## Tb₂Ir₂Hg (space group C2/c)
r²SCAN results
ΔHf: -0.77 eV/atom

## Pr₁₂Si₅Se₂₈ (space group P1)
r2SCAN+rVV10 results
ΔHf: -1.66 eV/atom

## CaZn2Sb2 (space group P-3m1)
r2SCAN+rVV10 results
ΔHf: -0.55 eV/atom

## Bi₃₁NiO₃₂Se₁₆ (space group P4mm)
r²SCAN results
ΔHf: -1.03 eV/atom